LaScPt2Cu in I-4m2; r2SCAN meta-GGA; EFG tensor eigenvalue Vzz for Pt: 29.5 ×10²¹ V/m²; ηQ(Pt): 0.89
half-Heusler RuSbV; HSE06 with spin–orbit coupling; undoped Seebeck coefficient at 600 K: 44 μV K⁻¹; undoped Seebeck coefficient at 900 K: 77 μV K⁻¹
Ga₂AsSb(001) contacted by gold; r2SCAN with HSE06 band edges (remark: this method failed a lab check: a barrier's change between two contacts on one III–V crystal; this method failed a lab check: a barrier's change between two nitrides or other such compounds on Si or Ge); electron injection barrier: 0.27 eV; hole injection barrier: 0.14 eV
Sr4Nb2O9 in P63/m, F on O's site, site 6h at 0.45 0.04 0.25; r2SCAN with HSE06 band edges; trap depth Ec − Et (0/+): 1.02 eV; trap depth Ec − Et (-/0): 0.63 eV
BiOI on In2Se3-oct; HSE06 with a spin-orbit shift; computed band gap of In₂Se₃-oct: 1.504 eV; computed band gap of BiOI: 1.938 eV
Mn2CoIr in I-4m2; r2SCAN with spin–orbit coupling; orbital moment μL of Ir for spins parallel to the c axis: 0.063 μ_B; Ir orbital moment for magnetization along the a axis: 0.113 μ_B
C15 Cr₂Hf; r2SCAN meta-GGA; a* value: -1
Ca₄RhSn in C2/c; r2SCAN meta-GGA; heat of formation: -0.52 eV atom⁻¹
AgZnGaS3 in Cm; r2SCAN meta-GGA; rms atomic displacement of silver per Cartesian direction at 298 K: 0.157 Å; rms atomic displacement of zinc per Cartesian direction at 298 K: 0.115 Å; rms atomic displacement of gallium per Cartesian direction at 298 K: 0.100 Å; rms atomic displacement of sulfur per Cartesian direction at 298 K: 0.104 Å
AsTeSe3 in P21/m, holes; HSE06 with spin–orbit coupling; maximum power factor per unit relaxation time (PF/τ) at 600 K: 0.20 ×10¹⁰ W/(m K² s); maximum power factor per unit relaxation time (PF/τ) at 900 K: 0.29 ×10¹⁰ W/(m K² s)
C₁₈H₁₆N₂O in P1̄; r2SCAN+rVV10 shifted to the HSE06 gap; Abbe number: 8.1
CrCuO₁₂V₄ in C2; r2SCAN with spin–orbit coupling; magneto-crystalline anisotropy energy density K_MCA: 0.0047 MJ/m³; anisotropy energy E_ani: 0.0068 meV per magnetic atom
indium niobate in C2/m, V_O, Wyck. 4i, x/a = 0.13, y/b = 0, z/c = 0.99; HSE06 hybrid DFT; trap level Et − Ev (2-/-): 4.46 eV; trap depth Ec − Et (2-/-): 0.59 eV
Br₁₂IrSc₇ in R3̄; r2SCAN+rVV10; EFG tensor eigenvalue Vzz for Ir: -9.58 ×10²¹ V/m²; ηQ(Ir): 0.00; absolute value of eQV_zz/h at the iridium nucleus: 189 MHz; highest Ir NQR frequency: 94.5 MHz
CuGeAsS in R3m; GW (G₀W₀@HSE06); computed minimum direct band gap: 0.53 eV
MoPtRhV in Pmmm; r2SCAN meta-GGA; ηQ(Mo): 0.86